Compound & Space group & Case & Functional & Remark & Result \\
\hline
tetragonal NiTa & P4/nmm & +0.75% biaxial strain in the (001) plane & PET-MAD-S 1.6 (machine-learned potential) & without LO-TO splitting & highest-frequency Γ mode without LO–TO splitting 232 cm⁻¹ \\
zircon-type lutetium orthovanadate & - & -1% uniaxial strain along [110] & PET-MAD-S 1.6 (machine-learned potential) & - & strain energy per atom 0.266 meV/atom; tension-positive uniaxial stress -0.682 GPa \\
cubic ordered Mg$_{0.75}$Cd$_{0.25}$Te & P$\bar{4}$3m & at 2 GPa & DFT-PBEsol & - & average volume per atom 32.0 Å³/atom \\
orthorhombic CuAuCaSr & Amm2 & - & hybrid DFT (HSE06) & - & theoretical E$_g$ 0.00 eV \\
Cs2NaInI4 & P2/m & - & DFT (r2SCAN) & without LO-TO splitting & highest-frequency Γ mode without LO–TO splitting 105 cm⁻¹ \\
TlSe-type InKS$_2$ & - & - & PET-OMAD-S (machine-learned potential) & - & arithmetic mean of the Voigt and Reuss shear moduli 13.58 GPa; aggregate Young's modulus Y (VRH) 34.49 GPa; elastic tensor component C$_{11}$ 44.51 GPa; elastic tensor component C$_{12}$ 10.26 GPa; elastic tensor component C$_{13}$ 8.13 GPa; elastic tensor component C$_{33}$ 93.11 GPa \\
Pb2Sn2SeTe3 & R-3m & - & DFT-PBEsol & without LO-TO splitting & highest-frequency Γ mode without LO–TO splitting 133 cm⁻¹ \\
rhombohedral Zn$_2$CsBO$_3$Cl$_2$ & R32 & -1% biaxial strain in the (0001) plane & DFT (r2SCAN) & - & strain energy per atom 1.400 meV/atom; average in-plane normal stress (+ tensile, − compressive) -0.963 GPa \\